DFT results

CuPt (space group Pm-3m, no. 221)
functional: GGA-PBEsol
near-Fermi-level density of states (DOS, window half-width ≈ 0.2 eV): 1.275 states/eV per atom
⟨v_F⟩: 2.962 10⁵ m/s

Y2GaTe (space group R-3m), on the lattice of La2GaTe
functional: MS2
near-Fermi-level density of states (DOS, window half-width ≈ 0.2 eV): 0.489 states/eV per atom
⟨v_F⟩: 4.588 10⁵ m/s

LaCa2S3 (space group P-3m1, no. 164)
functional: LDA
near-Fermi-level density of states (DOS, window half-width ≈ 0.2 eV): 0.254 states/eV per atom

NbRuAl (space group Cmcm)
functional: AM05
near-Fermi-level density of states (DOS, window half-width ≈ 0.2 eV): 0.473 states/eV per atom

Pd2In2Sn (space group P-3m1)
functional: HSE
near-Fermi-level density of states (DOS, window half-width ≈ 0.2 eV): 0.198 states/eV per atom

GaCd2Au (space group R3m, no. 160)
functional: HSE
near-Fermi-level density of states (DOS, window half-width ≈ 0.2 eV): 0.304 states/eV per atom
⟨v_F⟩: 12.04 10⁵ m/s

MnPbAl2 (space group I4/mmm)
functional: r²SCAN
near-Fermi-level density of states (DOS, window half-width ≈ 0.2 eV): 0.370 states/eV per atom
⟨v_F⟩: 9.641 10⁵ m/s
DOS spin polarization near E_F: 6.28 %
highest spin magnetic moment among all atomic sites: 4.014 Bohr magnetons

Ru2Mo3Cr (space group R-3m, no. 166), under biaxial strain of -1.2% in the (11-20) plane
functional: TM
near-Fermi-level density of states (DOS, window half-width ≈ 0.2 eV): 0.675 states/eV per atom
elastic strain energy: 6.716 meV per atom
avg. in-plane stress (+ = tension): -5.900 GPa